DFT results

According to HSE06 hybrid DFT, Hf$_2$Bi$_4$Cu$_4$O$_8$Se$_3$S (Amm2) (remark: doubtful: it includes the strain energy of another functional's geometry) has an energy of mixing from Cu2Bi2HfO4Se2 and Cu2Bi2HfO4S2 in the I4/mmm structure of 1.247 meV/atom.
According to SevenNet-l3i5 (machine-learned potential), HfBi$_2$Cu$_2$O$_4$SeS (Cmcm) (remark: doubtful: the cell and its end members may not have kept one structure) has an energy of mixing from Cu2Bi2HfO4Se2 and Cu2Bi2HfO4S2 in the I4/mmm structure of 0.808 meV/atom.